Simulation summary

amorphous SiO2 with one OH group to six Si (modelled as Si36O75H6), reaction Si-O + H2O → Si-OH + H-O of one molecule with one Si-O bond, at one 1.62 Å bond picked for a low product, with the attacked Si bonded to 4 O, and the leaving O to 2 Si at an angle of 152° to the bond, in the product | r2SCAN+rVV10 (remark: the glass is a bond-switching model) | Bader charge of the attacked Si 3.26 e | Bader charge of the leaving O -1.51 e | Bader charge of the molecule's O -1.49 e | Bader charge of the transferred H 0.68 e
a-SiCN:H with 39 at.% H (modeled as Si36N22C28H54), reaction Si-H + CH3OH → Si-OCH3 + H2 of one molecule with one Si-H bond, at one 1.49 Å bond picked for a low transition state, with the attacked Si bonded to 1 H, 2 N and 1 C, and the leaving H to 1 Si, in the product | r2SCAN+rVV10 (remark: the glass is a bond-switching model) | Bader charge of the attacked Si 3.02 e | Bader charge of the molecule's O -1.41 e
F-doped silicon oxide (SiOF) with 7 at.% F (amorphous Si36F8O68 model), reaction Si-F + NH3 → Si-NH2 + HF of one molecule with one Si-F bond, at one 1.58 Å bond picked for a low transition state, with the attacked Si bonded to F at 1.58, O at 1.60, O at 1.61 and O at 1.62 Å, and the leaving F to Si at 1.58 Å, the 2nd of 2 such, before the molecule comes | r2SCAN+rVV10 (remark: the glass is a bond-switching model) | Bader charge of the attacked Si 3.28 e | Bader charge of the leaving F -0.84 e
amorphous SiOCN containing 11 atomic percent hydrogen (modeled as Si40O40N18C10H14), reaction Si-O + H2 → Si-H + H-O of one molecule with one Si-O bond, at one 1.67 Å bond picked for a low transition state, with the attacked Si bonded to 3 O and 1 C, and the leaving O to 2 Si at an angle of 158° to the bond, before the molecule comes | r2SCAN+rVV10 (remark: the glass is a bond-switching model) | Bader charge of the attacked Si 3.13 e | Bader charge of the leaving O -1.64 e
hydrogenated amorphous silicon carbide (SiC:H) with 42% H (modelled as Si40C44H60), reaction Si-CH3 + HCl → Si-Cl + CH4 of one molecule with one Si-CH3 bond, at one 1.89 Å bond picked for a low product, with the attacked Si bonded to 4 C, and the leaving C to 3 H and 1 Si at angles of 104°, 109° and 122° to the bond, with the molecule beside it, before it reacts | r2SCAN+rVV10 (remark: the glass is a bond-switching model) | Bader charge of the attacked Si 2.78 e | Bader charge of the leaving C -0.71 e | Bader charge of the molecule's Cl -0.37 e | Bader charge of the transferred H 0.33 e
SiO2 (amorphous, ordinary density, from bond switching), reaction Si-O + H2O → Si-OH + H-O of one molecule with one Si-O bond, transition structure for scission of a representative 1.62 Å bond in a 157° Si–O–Si bridge, target Si bound to 4 O, departing O to 2 Si | r2SCAN+rVV10 (remark: the glass is a bond-switching model) | Bader charge of the attacked Si 3.27 e | Bader charge of the leaving O -1.55 e | Bader charge of the molecule's O -1.42 e | Bader charge of the transferred H 0.68 e
porous organosilica glass (SiCOH) with Me/Si = 2/3 (simulation cell: Si27C18O45H54), reaction Si-O + H2O → Si-OH + H-O of one molecule with one Si-O bond, once the molecule has reacted with one 1.61 Å bond between the attacked Si (bonded to 4 O) and the leaving O (bonded to 2 Si, bond angle 133°), selected for its low transition state | r2SCAN+rVV10 (remark: the glass is a bond-switching model) | Bader charge of the attacked Si 3.25 e | Bader charge of the leaving O -1.43 e | Bader charge of the molecule's O -1.47 e | Bader charge of the transferred H 0.63 e
bridged organosilica glass (SiCOH) with 25% CH2 and 75% O bridges (simulated as Si32C16O48H32), reaction Si-C + H2O → Si-OH + H-C of one molecule with one Si-C bond, final state, single site selected for low E_TS, initially d(Si–C) = 1.84 Å, attacked Si bonded to 2 O + 2 C, leaving C to 2 H + 2 Si at θ = 105°, 113°, 122° from this bond | r2SCAN+rVV10 (remark: the glass is a bond-switching model) | Bader charge of the attacked Si 3.14 e | Bader charge of the leaving C -0.76 e | Bader charge of the molecule's O -1.50 e | Bader charge of the transferred H 0.05 e